Simulation summary

When NiWO4 (wolframite, P2/c) is measured, the band gap is 2.97 eV. We ran HSE06 on monoclinic NiWO₄ [P2/c] (parallel spins) and found that its theoretical band gap is 3.18 eV.